* NiPtFeW (#99): PBE mass density 14.99 g/cm3, nearest-neighbor distance averaged over all atoms 2.610 Å, unit-cell parameter a 2.701 Å, length of lattice vector c 7.491 Å, average of the 12 shortest interatomic distances from the W site 2.715 Å
* SnGeCO (#156): PBE+D3(BJ) mass density 6.152 g/cm3, nearest-neighbor distance averaged over all atoms 2.033 Å, unit-cell parameter a 3.241 Å